DFT results

Task: estimate the hybrid DFT (HSE06) result for the (11-20) surface of Al4PAs3 (P3m1) (7.9 Å film).
Answer: electron affinity 3.6 eV